DFT results

Calculations on Nb3VW3 (space group Cm) with PET-MAD-S 1.6 (machine-learned potential) yield a mixing energy relative to V4W3 and Nb4W3 in the R-3m structure of 24.48 meV atom⁻¹.
With PET-MAD-S 1.6 (machine-learned potential), we obtain for W3V2Nb2 (space group Cm, No. 8) a mixing energy relative to V4W3 and Nb4W3 in the R-3m structure of 47.05 meV atom⁻¹.